DFT results

Within r2SCAN, FeNi6Zn (P4/mmm) is found to have a magnetization M of 0.82 μB/atom.

Be3GeS5 (C2221) was studied in r2SCAN, where its magnetization M equals 0.00 μB/atom.